Calculated properties

## aqueous cleavage of the Ge-Ge bond of GeH2(GeH3)-GeH3 (a cluster model of germanium) by F⁻ with NH4⁺, microsolvated by 3 additional H2O, c(preassociated etchant) = 1 mol/L, direct path without an adduct
LC-ωPBE-D3(BJ)/SMD//B3LYP-D4 results
remark: this method missed its lab check; ωB97M-V's barriers for Ge and SiGe are far above those from measured etch rates
largest free energy barrier at 25 °C measured from the reactants or any preceding minimum: 165.1 kJ mol⁻¹
log10 of the Eyring rate constant per bond (s⁻¹) at 25 °C and 1 M preassociated etchant: -16.1

## the aqueous cleavage of the Si-O bond of Si(OH)3-OH by HO2⁻ (keeping its O-O bond), 3 further explicit waters, etchant at 1 mol/L, associative path
r2SCAN-D4/SMD//B3LYP-D4 results
remark: this method missed its lab check
largest free energy barrier at 25 °C measured from the reactants or any preceding minimum: 55.6 kJ mol⁻¹
log10 of the Eyring rate constant per bond (s⁻¹) at 25 °C and 1 M etchant: 3.1